[r²SCAN+U] YFe3(BO3)4 (P3121): field gradient Vzz (Y) = -3.83 ×10²¹ V/m², field gradient's asymmetry (Y) = 0.52
[r²SCAN] Ca3CePu2N6 (C2/m, monoclinic): sizes of spin moments (with spin-orbit coupling, Pu) = 3.49 μB, net spin moment (with spin-orbit coupling) = 7.69 μB per formula unit